Calculated properties

According to DFT-PBEsol, In₂Ga₃AlSb₂As₄ [#8] has a mean atomic volume of 26 Å³/atom.

According to DFT-PBEsol, TiMoGeSi₃ [#5] has a formation energy per atom of -0.5 eV per atom.